formula; case; method; remark; result
Ta-doped β-Ga2O3 (C2/m, 1.67% of Ga sites substituted, 6.3×10²⁰ cm⁻³); charge-neutral periodic doping, site bonded to 6 oxygen atoms, cell fixed to the undoped r2SCAN lattice, no spin-orbit interaction; r²SCAN; not checked against measurements; "mean energy of the second-lowest majority-spin Ta d level in the conduction band (above the valence band edge) 4.62 eV; bottom of the second-lowest majority-spin Ta d level in the conduction band (above the valence band edge) 4.53 eV; top of the second-lowest majority-spin Ta d level in the conduction band (above the valence band edge) 4.75 eV; filling of the second-lowest majority-spin Ta d level in the conduction band 0.0 %; share on Ta of the second-lowest majority-spin Ta d level in the conduction band 67 %"
BCl3 adsorbed on aminated monoclinic HfO2(001), with 3.8 bridging NH2 and 3.8 bridging OH per nm²; coverage 0.95 per nm², intact; r2SCAN+rVV10; the surface is metastable, as it has a lower form; "distortion energy of the surface on adsorption 1.29 eV; adsorbate distortion energy 2.26 eV; ΔE_int of the deformed adsorbate and slab -5.20 eV; adsorption energy contribution from nonlocal vdW correlation -0.43 eV; ΔZPVE upon adsorption 0.03 eV; top harmonic vibrational wavenumber of the adsorbate 1027 cm-1"
gaseous Ti(CF3)(OMe)3; -; PBE0-D3(BJ); -; "dipole moment 4.77 D; HOMO energy level -7.85 eV; computed E_LUMO − E_HOMO 6.57 eV; ZPE 363.9 kJ/mol; absolute entropy at 298 K (standard state) 541 J/(mol K); harmonic frequency of the strongest IR band 1206 cm-1"
diffusion of the interstitial N along the Σ3 (112)[1-10] symmetric tilt grain boundary in CsCl-type NiAl; -; GGA-PBEsol; not checked against measurements; "[1-10] migration barrier 0.66 eV; [11-1] migration barrier 1.18 eV; lowest-direction migration energy relative to bulk 0.15 eV; migration barrier in the easiest direction minus the bulk's, plus the segregation energy -0.50 eV"